{"compound": "YBr3", "space_group": "R-3", "method": "DD-r²SCANH with spin-orbit coupling", "calculated band-gap energy [eV]": 6.24}
{"compound": "RhAuZn2", "space_group": "P4/mmm", "method": "DFT-r2SCAN", "formation enthalpy [eV atom⁻¹]": -0.41}
{"compound": "LiCa4Sb2N", "space_group": "I-4m2", "method": "DFT-r2SCAN", "DOS effective mass of electrons mde [m_0]": 0.58, "m*e along the lightest axis [m_0]": 0.28, "heaviest principal electron mass [m_0]": 2.63, "energy separation to the next conduction band at the CBM [eV]": 0.30, "valence-band DOS effective mass [m_0]": 0.62, "hole effective mass in the lightest direction [m_0]": 0.32}
{"compound": "Sc2Mo3O12", "space_group": "Pbcn", "method": "DFT-r2SCAN", "electronic part of the relative permittivity (εel)": 3.18, "minimum optical vibrational frequency [cm-1]": 27, "maximum phonon frequency ω_max at Γ (with NAC) [cm-1]": 1007, "largest principal Born effective charge of Sc [e]": 5.83, "refractive index for light polarised along the slowest principal axis": 1.80}
{"compound": "CsBO2", "space_group": "Cmc21", "method": "DFT-r2SCAN", "theoretical density [g cm⁻³]": 3.95, "decomposition energy (negative if stable) [meV per atom]": 43, "measured": "CsBO2 (cubic): density = 3.7 g/cm³ (approximate)"}
{"compound": "BaTiSiO5", "space_group": "Cc", "method": "DFT-r2SCAN", "theoretical density [g cm⁻³]": 4.67, "cohesive energy per atom [eV atom⁻¹]": 6.43}
{"compound": "La2MgO4", "space_group": "P42/ncm", "method": "DFT-r2SCAN", "formation enthalpy [eV atom⁻¹]": -3.45}
{"compound": "ilmenite MgTiO3", "method": "vdW-DF3-opt2", "formation enthalpy [eV atom⁻¹]": -3.19, "measured": "formation enthalpy = -1576.2 kJ/mol"}
{"compound": "URu3C", "space_group": "Pm-3m", "method": "DFT-PBEsol", "volume [Å^3/atom]": 13.8}
{"compound": "MgIrH2", "space_group": "P4/mmm", "method": "DFT-r2SCAN", "formation enthalpy [eV atom⁻¹]": -0.29}
{"compound": "Li3CoF5", "space_group": "P3", "method": "derived from harmonic phonons (r²SCAN+U, with PBEsol+U's Born charges)", "harmonic volumetric heat capacity at 298 K (r2SCAN+U) [MJ/(m³·K)]": 3.66}
{"compound": "ThMo2Si2C", "space_group": "P4/mmm", "method": "DFT-r2SCAN", "theoretical density [g cm⁻³]": 8.51, "decomposition energy (negative if stable) [meV per atom]": -49, "cohesive energy per atom [eV atom⁻¹]": 6.24, "DOS at the Fermi level [per eV per atom]": 0.41}
{"compound": "SrS7O22", "space_group": "P1", "method": "r²SCAN, of the electrons alone, at long wavelengths", "refractive index anisotropy (Δn)": 0.091, "n": 1.523}
{"compound": "NbAs7O13", "space_group": "R3m", "method": "r²SCAN+D4", "volume [Å^3/atom]": 15.9}
{"compound": "RbSbCl2F2", "space_group": "P21/m", "method": "DFT-r2SCAN", "volume [Å^3/atom]": 25.6}
{"compound": "CuTh3PO5", "space_group": "P3m1", "method": "DFT-r2SCAN", "magnetic moment [μB/atom]": 0.00}